additional scandium atom in the amorphous Al₂O₃ matrix, Fermi energy at midgap by r2SCAN+rVV10 on r2SCAN geometries (remark: not checked against measurements; a learned potential made the glass) => equilibrium charge state 3 e
gaseous Si(NMe2)3(OMe)⁺, doublet, cation of: tris(dimethylamino)(methoxy)silane by ωB97X-D3(BJ) => zero-point energy correction 7.985 eV
acetylacetone (enol) adsorbed on bare TiN(111), ending in Ti, non-dissociative adsorption, θ = 1.08 nm⁻² by vdW-DF2 (remark: at best metastable, as a reacted form is lower in r2SCAN+rVV10) => shortest O_ads–Ti_surf bond distance 2.10 Å
reaction MoCp(CO)2(NO)* → MoCp(CO)(NO)* + CO* on Mo(321) by harmonic transition-state theory on r2SCAN+rVV10//rev-vdW-DF2 (remark: the same calculation in rev-vdW-DF2 missed its lab check on barriers; the barrier may be too low, as DFT didn't follow the whole path; it probably has a faster way to split) => base-10 logarithm of the forward reaction rate constant in s⁻¹ at 200 °C 7.1, base-10 logarithm of the forward reaction rate constant in s⁻¹ at 300 °C 8.1, base-10 logarithm of the forward reaction rate constant in s⁻¹ at 400 °C 8.9, log10(k_rev/s⁻¹) at 300 °C, per site at unit coverages 4.7, log10 of the reactive sticking coefficient at 300 °C 0.0
isolated slab with 8 metal-atom layers built from bulk ferroelectric Pca21 Hf₀.₅Zr₀.₅O₂ in the (110) orientation, clean slab, biaxial strain of -3%, polar axis along c, alternating Hf/Zr layers by r2SCAN+rVV10 (remark: not checked against measurements; it may have no barrier to the lower form; only metastable; the k-mesh can miss a band edge) => mean electron affinity χ of the two faces, referenced to the bulk conduction band minimum 1.48 eV
an O vacancy near the interface of Al2O3 on 4H-SiC(0001), 5.4 Å into the amorphous Al2O3 from interface 1, the Si face, (0001), of 4H-SiC against Al2O3, at a site bonded to 3 Al by r²SCAN (remark: one site in one model; shallow levels aren't counted) => stable charge state across the 4H-SiC band gap 0.00 e
magnesia, Ce_Mg, charge state +2, free-carrier scattering neglected, defect concentration 1 × 10²⁰ cm⁻³, T = 300 K, RTA by r2SCAN + T-matrix and Boltzmann transport (remark: this method missed its lab check on dopants that give free carriers; the defect's scattering is probably a little low) => upper cutoff frequency for 50% of the cumulative phonon thermal conductivity 6.3 THz, phonon mean free path Λ corresponding to a normalized cumulative thermal conductivity of 50% 20 nm
surface-bound CH₃CH on IrSi (011) in the b < a < c axis setting, Si-terminated by rev-vdW-DF2 => smallest bond length between C of the adsorbate and Si of the surface 1.85 Å, smallest bond length between C of the adsorbate and Ir of the surface 2.20 Å, adsorbate C–H bond length 1.10 Å, adsorbate C–C bond length 1.51 Å
gaseous GaMe(AsH3)⁺, doublet, cation of: (arsine)(methyl)gallium by ωB97X-D3(BJ) => stockholder (Hirshfeld) charge on Ga 0.53 e, methyl ligand charge (Hirshfeld) 0.01 e, Hirshfeld charge on the arsine ligand 0.46 e, Hirshfeld spin population on the Ga atom 0.65, integrated Hirshfeld spin density on the methyl group 0.21, Hirshfeld spin population on the arsine ligand 0.13
zinc-blende GaP (space group F-43m), interstitial Cu, charge +1, no free-carrier scattering, 1e20 defects/cm³ by HSE06 (partly with r2SCAN force constants) + T-matrix and Boltzmann transport (remark: the same calculation in r2SCAN missed its lab check on dopants that give free carriers; the defect's scattering is probably a little low; may not be converged in the phonon mesh) => phonon thermal conductivity at 300 K with mean free paths limited to 20 nm by boundary scattering 6.21 W/(m·K), phonon thermal conductivity at 300 K with mean free paths limited to 100 nm by boundary scattering 12.5 W/(m·K), phonon thermal conductivity at 300 K with mean free paths limited to 1000 nm by boundary scattering 22.1 W/(m·K)
CF2 adsorbed on bare AlN(10-10), coverage 1.08 per nm², intact by ωB97M-V//r2SCAN+rVV10 (remark: not checked against measurements; at best metastable, as a reacted form is lower in r2SCAN+rVV10) => adsorption energy E_ads (negative = exothermic) -2.53 eV
gas-phase EI fragmentation SnF(OH)₂ + e⁻ → [Sn(OH)₂]⁺ + F + 2e⁻ by PBE0-D3(BJ)//ωB97X-D3(BJ) (remark: not checked against measurements) => 0 K thermochemical threshold energy 12.20 eV
amorphous InGaZnO4 of low density (5.53 g/cm³), Ga atom (bonded to 4 O; 3.64 Å from the defect) at an O vacancy (charge +2; the missing O was bonded to 2 In and 1 Ga; nearest metals In at 2.2 Å, Ga at 2.3 Å, In at 2.4 Å, In at 3.3 Å and Ga at 3.6 Å) by LAK on r2SCAN geometries (remark: such values missed their lab check; a learned potential made the glass) => C_Q(⁷¹Ga) 17.5 MHz
amorphous Si₃N₄ film surface with NH₂ and NH site densities of 4.3 and 4.3 nm⁻², respectively, reaction N-H* + Hf(NMe2)4 → N-Hf(NMe2)3* + HNMe2 (Hf(NMe2)4 = tetrakis(dimethylamido)hafnium) at a full inhibitor layer of acetic acid (bound by AcOH + NH2* → C2H3O2* + NH3; 4.3 per nm²), in-plane cell area 1.16 nm², pressure of the gas 10 Pa by transition-state theory on r2SCAN+rVV10 (remark: not checked against measurements; its edge-sharing tetrahedra may be unusually reactive; one patch of a glass that a learned potential made; the slab has a lower form; with estimated vibrations) => lg(r_net / s⁻¹) per site, competing pathways excluded, T = 150 °C -13.3, lg(r_net / s⁻¹) per site, competing pathways excluded, T = 250 °C -11.9, lg(r_net / s⁻¹) per site, competing pathways excluded, T = 350 °C -11.0
amorphous ternary oxide containing gallium and zinc in a mole ratio of 5 to 1, O vacancy holding two H (charge +1; as two H on metals; the missing O was bonded to 2 Ga and 2 Zn; nearest metals Ga at 2.0 Å, Zn at 2.0 Å, Zn at 2.3 Å, Ga at 2.4 Å and Ga at 3.3 Å) by LAK on r2SCAN geometries (remark: not checked against measurements; a learned potential made the glass; this form is never the stable one in HSE06) => standard deviation of the full EPR spectrum due to In, Ga and H hyperfine splittings 15.7 mT, second-moment width √M_2 of the full In, Ga and H ESR hyperfine envelope omitting the nucleus with the largest share of M_2 6.4 mT, fractional spin participation ratio in a supercell of approximately 170 atoms 0.037
amorphous-phase In₂O₃, In atom (bonded to 4 O; to 5 O without the defect; 2.53 Å from the defect) at an O vacancy (charge +2; the missing O was bonded to 4 In; nearest metals In at 2.5 Å, In at 2.6 Å, In at 2.6 Å, In at 2.8 Å and In at 3.3 Å) by r²SCAN (remark: such values missed their lab check, which had only other elements; a learned potential made the glass; the sign means little, as η is near 1) => quadrupole coupling constant C_Q of ¹¹⁵In 239 MHz, EFG asymmetry parameter η 0.98
half-Heusler MgPdSb, grain-boundary-free, perfectly rough surfaces (p = 0), orientationally averaged by r2SCAN + SOC + a Boltzmann size-effect model (remark: not checked against measurements; its bulk resistivity comes from a calculation that missed its lab check) => square-wire resistivity at 295 K and 5 nm linewidth 34.4 μΩ·cm, square-wire resistivity at 295 K and 10 nm linewidth 22.5 μΩ·cm, square-wire resistivity at 295 K and 20 nm linewidth 16.5 μΩ·cm, square-wire resistivity at 295 K and 50 nm linewidth 13.0 μΩ·cm
niobium monocarbide (space group Fm3̄m), vacancy-mediated migration of copper, occupying the C lattice site, associated with a missing C atom by optB86b-vdW on r2SCAN geometries (remark: not checked against measurements) => vacancy–solute binding energy, positive for attraction -0.05 eV
gaseous NCl2, name: nitrogen dichloride by ωB97M-V//ωB97X-D3(BJ) (remark: not checked against measurements) => VIE 10.22 eV, adiabatic ionization potential 10.00 eV, EA (vertical) 1.62 eV, EA_ad (anion is a loosely bound fragment complex) 2.10 eV
gas-phase reaction AgCl(CO) → AgCl + CO by a collision-limit estimate on PBE0-D3(BJ) (remark: not checked against measurements) => log10 of an upper bound on the high-pressure rate constant in s⁻¹ at 200 °C 4.8, log10 of an upper bound on the high-pressure rate constant in s⁻¹ at 300 °C 7.0, log10 of an upper bound on the high-pressure rate constant in s⁻¹ at 400 °C 8.6
reaction Si(CF₃)F₂(g) + e⁻ → Si(CF₃)F⁻(g) + F(g) by CCSD(T)//ωB97X-D3(BJ) (remark: not checked against measurements) => 0 K thermochemical threshold energy 3.61 eV
perovskite SrTiO3 with 1 La for Sr and 1 Al for Ti in 4 formula units, lowest arrangement found, stress-free, space group P2, pseudocubic axes a ≤ b ≤ c, single domain at 0 K and fixed strain by LDA (remark: the same calculation in r2SCAN+rVV10 missed its lab check; a very soft mode makes the permittivity uncertain along one axis; functionals disagree on whether it's polar; omits the quantum motion that keeps real SrTiO3 non-polar) => isotropic average of the static dielectric tensor 104, static dielectric tensor component ε_aa 78.5, static dielectric constant along b 178, static dielectric constant along c 54.8
low-density amorphous SiO₂, one H2O molecule, lowest-energy interstitial site of one cell, centre 2.99 Å from the nearest pristine host atom, shortest contact with the host H···O 2.39 Å, static configuration by r2SCAN+rVV10 (remark: the glass is a bond-switching model) => molecular Bader charge -0.01 e, internuclear distance of the longest bond in the molecule 0.969 Å, maximum displacement d_max of any glass atom 0.11 Å, E_strain (glass) 0.04 eV
Σ3 (7 7 1̄1)/(5̄ 5̄ 13)[11̄0] asymmetric tilt grain boundary in fcc Al by RPBE (remark: the same calculation in r2SCAN missed its lab check) => specific grain boundary energy 0.381 J m-2
amorphous ternary oxide containing indium and zinc in a mole ratio of 1 to 5, O atom (of a hydroxyl; neighbours Zn at 1.96 Å (which has 4 O), Zn at 2.03 Å (4 O), In at 2.46 Å (4 O); H at 0.976 Å; 0.98 Å from the defect) at interstitial H (charge -1; as a hydroxyl; nearest metals Zn at 2.3 Å, Zn at 2.4 Å, Zn at 2.4 Å, Zn at 2.5 Å and In at 2.8 Å) by LAK ΔSCF on r2SCAN geometries (remark: a learned potential made the glass; it may ionize in a larger cell; metals trap two of the electrons, and in HSE06 such forms are almost never as stable as charge +1; without the cell's charged background, about 0.2 eV higher per unit of positive charge) => ΔE_B(O 1s) with respect to the pristine-film O average 1.21 eV
the reaction Zr(N(CH3)2)2(Cp)* → Zr(N(CH3)2)(Cp)* + N(CH3)2* on Si-terminated ZrSi2(021) (axes c < a < b) by optB88-vdW//rev-vdW-DF2 (remark: the same calculation in rev-vdW-DF2 missed its lab check; the barrier may be far too high, as the path may not begin at the reactant's lowest pose) => activation barrier relative to the adsorbed reactant 0.32 eV
surface reaction between WOF₄* and AlH₃* giving AlH₃F* and WOF₃* on tungsten (110) by harmonic transition-state theory on RPBE//rev-vdW-DF2 => log10 k_fwd (s⁻¹ per site, unit coverages) at 200 °C 4.3, log10 k_fwd (s⁻¹ per site, unit coverages) at 300 °C 5.6, log10 k_fwd (s⁻¹ per site, unit coverages) at 400 °C 6.6, log10(k_rev/s⁻¹) at 300 °C, per site at unit coverages -10.5
palladium silicide (space group P6̄2m), r2SCAN-optimized geometry by r²SCAN => ballistic conductance per unit area across the (0001) plane 0.483 ×10¹⁵ S/m², ballistic conductance per unit area across the (101̄0) plane 0.359 ×10¹⁵ S/m², ballistic conductance per unit area across the (112̄0) plane 0.368 ×10¹⁵ S/m², ballistic conductance per unit area across the (101̄1) plane 0.445 ×10¹⁵ S/m²
reaction H2* → 2 H* on Si-terminated tetragonal MoSi2(112) precovered with 3.2 CH per nm², slab cell with a surface area of 1.24 nm² by harmonic transition-state theory on r2SCAN+rVV10//rev-vdW-DF2 (remark: the same calculation in rev-vdW-DF2 missed its lab check on clean surfaces' barriers; the surface itself rearranges) => base-10 logarithm of the forward reaction rate constant in s⁻¹ at 200 °C 5.1, base-10 logarithm of the forward reaction rate constant in s⁻¹ at 300 °C 6.0, base-10 logarithm of the forward reaction rate constant in s⁻¹ at 400 °C 6.6, log10(k_rev/s⁻¹) at 300 °C, per site at unit coverages -4.2, log10 γ (reaction probability per gas-phase collision with the surface, no blocking by the layer, 300 °C) -5.9
surface dissociation step C₂H₆* + * → C₂H₅* + H* on Al/Co-terminated CoAl(110) by RPBE//rev-vdW-DF2 (remark: not checked against measurements) => energy of reaction with all species adsorbed separately 0.20 eV
unsupported 8-cation-layer slab model of the (011̄2) surface of α-Al₂O₃ (corundum, R3̄c), orientation given for a 4.8 × 4.8 × 13.0 Å bulk cell, each surface carrying 2 adsorbed H₂O per 24 Å² by LDA on r2SCAN+rVV10 geometries (remark: the same calculation in r2SCAN+rVV10 missed its lab check) => E_surf (mean of both faces, relative to the crystal and free H2O at 0 K) -0.79 J m-2, reaction energy per H₂O taken up by the bare film (negative if exothermic) -2.144 eV
gas-phase reaction [W(OEt)5]2 → 2 W(OEt)5 by a collision-limit estimate on PBE0-D3(BJ) (remark: not checked against measurements; a ground state's spin is unsure) => log10 of an upper bound on the high-pressure rate constant in s⁻¹ at 200 °C 6.7, log10 of an upper bound on the high-pressure rate constant in s⁻¹ at 300 °C 9.3, log10 of an upper bound on the high-pressure rate constant in s⁻¹ at 400 °C 11.1